Within LDA, CaTiN2 in Pmmn is found to have a formation energy per atom of -2.01 eV/atom.
Sn3CdRh2 in Fmmm, orthorhombic was studied in HSE, where its near-Fermi-level density of states (DOS, window half-width ≈ 0.2 eV) equals 0.419 states/eV per atom.
Co3Al2Ge2 in Immm (-1% biaxial strain in the (100) plane) was studied in CHGNet 0.3.0 (machine-learned potential), where its E_strained − E_unstrained equals 1.454 meV/atom and its mean in-plane stress σ_∥ (positive = tensile) equals -1.795 GPa.
Within OFR2, ZnCa4Se5 in R-3m, rhombohedral is found to have a calculated bandgap energy of 2.14 eV.